First-principles data

| compound | space group | method | remark | net magnetic moment μ [μB per atom] |
|---|---|---|---|---|
| PbPtGd | P6̄2m | r2SCAN | the magnetic order is undecided | 0.0 |
| NbCoAs | Pnma | r2SCAN | - | 0.3 |
| CdGeSe3 | I-42d | r2SCAN+rVV10 | - | 0.0 |
| BaAsS3 | P21/c | r2SCAN+rVV10 | - | 0.0 |
| LiRbO | P4/nmm | optB86b-vdW | - | 0.0 |
| LiOH·H₂O | C2/m | rev-vdW-DF2 | - | 0.0 |
| NpGa2Ge | P4/mmm | r2SCAN | - | 0.0 |
| Mg₃LaP₃ | Pnma | r2SCAN+rVV10 | - | 0.0 |
| NiSrTeO₆ | P312 | r2SCAN+U | - | 0.0 |
| bismuth telluroiodide | P3m1 | rev-vdW-DF2 | - | 0.0 |
| BiB3O6 | R-3 | r2SCAN | - | 0.0 |
| ZrGa2 | Cmmm | r2SCAN | - | 0.0 |
| SmTh2N2F5 | P3m1 | r2SCAN | 4f moments left out | 0.0 |
| Al₈Cu₄Mg | I4/mmm | r2SCAN | - | 0.0 |
| Au₃SrGe | P4/nmm | PBE | - | 0.0 |
| CuNiTh | P6̄m2 | r2SCAN | - | 0.0 |